{"compound": "bare α-Al2O3(0001)", "system": "surface Al atom (bonded to 5 O; 0.7 Å below the adsorbate-free surface's top heavy atom) beside intact adsorbed MgCp2, coverage 0.73 per nm²", "method": "r²SCAN ΔSCF on r²SCAN+rVV10 geometries", "remark": "its lab check passed, but had no case like this; partly dissociated, with a bond stretched by over 18%", "Al 2p3/2 CLS relative to the substrate component [eV]": -0.17, "ΔBE_initial(Al 2p3/2) vs. substrate peak [eV]": -0.35, "final-state contribution to the Al 2p3/2 core-level shift relative to the substrate peak [eV]": 0.18}